Computed values

PBEsol gives the (010) surface of CoCu2Al [C2/m] (5.4 Å film) a γ_surf of 2.2 J m⁻².
PET-OMAD-S (machine-learned potential) predicts that the (010) Y5HfN6 surface [C2/m, monoclinic] (film thickness 5.1 Å) has a γ_surf of 2.4 J m⁻².
HSE06 predicts that the (001) K2Na2ThO4 surface [C2/m, monoclinic] (film thickness 21.3 Å) has a γ_surf of 0.3 J m⁻².
r²SCAN gives the (110) Ti2Ni surface [I4/mmm, tetragonal] (film thickness 12.6 Å) a γ_surf of 2.1 J m⁻².
PBEsol predicts that the (100) surface of SrMnIrP2 [I-4m2] (3.9 Å film) has a γ_surf of 1.4 J m⁻².
LDA gives the (10-11) VCu2 surface [P6/mmm, hexagonal] (film thickness 10.0 Å) (remark: doubtful: it includes the strain energy of another functional's geometry) a γ_surf of 2.3 J m⁻².
r²SCAN gives the (010) Pd5NiGeSi2 surface [Amm2, orthorhombic] (film thickness 22.5 Å) a γ_surf of 1.5 J m⁻².
MS-B86bl predicts that the (110) Ru4AuAl5 surface [P4/mmm, tetragonal] (film thickness 8.6 Å) (remark: doubtful: it includes the strain energy of another functional's geometry) has a γ_surf of 2.1 J m⁻².
vdW-DF2 gives the (001) alpha-PbCl2-type MnF2 surface (film thickness 10.3 Å) (remark: not the ground state; doubtful: it includes the strain energy of another functional's geometry) a γ_surf of 0.3 J m⁻².
HSE06 gives the (11-20) Hf2Ti2C3N surface [R-3m, rhombohedral] (film thickness 6.3 Å) (remark: doubtful: it includes the strain energy of another functional's geometry) a γ_surf of 3.3 J m⁻².
r2SCAN+rVV10+SOC gives the (110) surface of Hf2RhZn [P4/mmm] (7.0 Å film) (remark: doubtful: it includes the strain energy of another functional's geometry) a γ_surf of 2.0 J m⁻².
HSE03 predicts that the (11-20) surface of ZrPdAg [P63/mmc] (9.4 Å film) (remark: doubtful: it includes the strain energy of another functional's geometry) has a γ_surf of 1.4 J m⁻².
PET-OMat-S (machine-learned potential) gives the (001) surface of Pb4S3Se [Pmmn] (16.8 Å film) a γ_surf of 0.3 J m⁻².
BEEF-vdW gives the (010) surface of Mg2Rh3In [Cmmm] (13.2 Å film) (remark: doubtful: it includes the strain energy of another functional's geometry) a γ_surf of 1.7 J m⁻².
HISS predicts that the (110) AuAg6Zn2 surface [C2/m, monoclinic] (film thickness 11.4 Å) (remark: doubtful: it includes the strain energy of another functional's geometry) has a γ_surf of 1.0 J m⁻².
HSE06 gives the (010) surface of Fe5PtPdNi3 [Amm2] (7.2 Å film) (remark: doubtful: it includes the strain energy of another functional's geometry) a γ_surf of 2.0 J m⁻².